{"compound": "4H-CSi", "system": "point defect S_{Si}, 4H polytype, charge state +2, C_3v symmetry", "method": "RPBE at r2SCAN's lattice", "average S–C bond length over 4 bonds to the defect S [angstrom]": 1.801}